When In4S2SeTe (space group R3m) is calculated with HSE06+D3(BJ), the calculated Eg is 0.94 eV. When In2Pt (space group Fm-3m) (uniaxial [110] strain of +2.25%, laterally clamped) is calculated with WC, the calculated Eg is 0.00 eV. We ran optB88-vdW on Fe2NiW (space group P4/mmm) and found that its calculated Eg is 0.00 eV. When nickel perrhenate (NiRe2O8) (space group P-3m1) (biaxially strained by +2% in the (0001) plane) is calculated with PBEsol+DMFT, the calculated Eg is 3.66 eV. When Al2INaS3 (space group Cm) is calculated with RS-DDH, the calculated Eg is 4.30 eV. When AgAlAu2 (space group P4/mmm) is calculated with HSE12s, the calculated Eg is 0.00 eV. We ran HISS on Al3CuPtRu (space group I4/mmm) and found that its calculated Eg is 0.00 eV. We ran r²SCAN+rVV10 on beta-tin (space group I4_1/amd) (under uniaxial strain of +0.5% in the [100] direction) and found that its calculated Eg is 0.00 eV. In the lab, unstrained Sn (I41/amd) shows a band gap of 0 eV (a metal, no gap). We ran HSE06 hybrid DFT on Ce2N2Se (space group P-3m1) (-3% biaxial strain in the (0001) plane) and found that its calculated Eg is 1.91 eV. When As2Cd2KNa (space group P4mm) is calculated with HSE06 hybrid DFT, the calculated Eg is 0.59 eV. We ran r²SCAN0 on GaGeRb (space group P6_3/mmc) (lattice fixed to that of KGaGe) and found that its calculated Eg is 1.43 eV. When aluminum monotelluride (AlTe) (space group R-3m) is calculated with GW (G0W0@PBEsol), the calculated Eg is 1.66 eV. We ran HSE06 hybrid DFT on Cd6S7Zn (space group R3m) and found that its calculated Eg is 2.16 eV. We ran GGA-PBEsol on Ge3SiTi2 (space group P3m1) (lattice fixed to that of Sn2SiGe3) and found that its calculated Eg is 0.20 eV. When FNa2SbSr (space group P4/mmm) (lattice fixed to that of Na2SrBiF) is calculated with GW (G0W0@PBEsol), the calculated Eg is 1.67 eV. We ran PBEsol+U on AlAuIn4Se8 (space group P-42m) and found that its calculated Eg is 0.15 eV.